| Compound | Symmetry | Functional | E_f [eV/atom] |
|---|---|---|---|
| C12H7CeN2O7 | Cc, no. 9 | r2SCAN+rVV10 | -0.74 |
| Fr2MoOCl5 | I4mm | r2SCAN+U+rVV10 | -1.79 |
| C16H12FeO2Se | P-1, no. 2 | r2SCAN+rVV10 | -0.04 |
| Y4Ir3Ga | Pmm2, no. 25 | r²SCAN | -0.82 |